rev-vdW-DF2 predicts that PF$_{3}$(ads) on Pt(111) (remark: this method missed its lab check) has an adsorption energy (negative if bound) of -1.74 eV and a formation energy (against HF(g), PH3(g) and H2(g)) of -3.14 eV.
r²SCAN+rVV10 gives NH3 adsorbed on diamond(111), with one H on each top C atom (coverage 1.14 per nm², intact) (remark: not checked against measurements) an adsorption energy (negative if bound) of -0.14 eV.
rev-vdW-DF2//r²SCAN+rVV10 predicts that MeCHO adsorbed on dried amorphous SiO2, with strained, exposed Si and 1.4 free OH per nm² (coverage 0.69 per nm², intact) (remark: the same calculation in r2SCAN+rVV10 missed its lab check; one small patch, and a learned potential made the glass; the surface is metastable, as it has a lower form; at best metastable, as a reacted form is lower in r2SCAN+rVV10) has an adsorption energy (negative if bound) of -1.12 eV.
rev-vdW-DF2//r²SCAN+rVV10 predicts that AlEt3 adsorbed on bare Ge(100), with buckled dimers (p(2×2)) (undissociated, 0.78 molecules/nm²) (remark: the same calculation in r2SCAN+rVV10 missed its lab check; counts from the monomer, though the vapour can be largely dimers; at best metastable, as a reacted form is lower in r2SCAN+rVV10) has an adsorption energy (negative if bound) of -1.10 eV.